DFT results

Crystal & Symmetry & Theory & Result \\
\hline
Ga$_6$InP$_2$Sb$_5$ & R3m & SevenNet-l3i5 (machine-learned potential) & elastic tensor component C$_{44}$ 17.13 GPa; VRH Poisson's ratio 0.300; empirically estimated Vickers hardness 2.971 GPa; polycrystalline longitudinal sound velocity 3.646 km s⁻¹; transverse elastic wave velocity in the polycrystal 1.947 km s⁻¹; elastic Debye temperature θ$_D$ 214.5 K \\
LaIn6 & P4/nbm & MACE-MPA-0 (machine-learned potential) & elastic tensor component C$_{44}$ 10.93 GPa; VRH Poisson's ratio 0.379; polycrystalline longitudinal sound velocity 2.984 km s⁻¹; transverse elastic wave velocity in the polycrystal 1.318 km s⁻¹; elastic Debye temperature θ$_D$ 146.1 K \\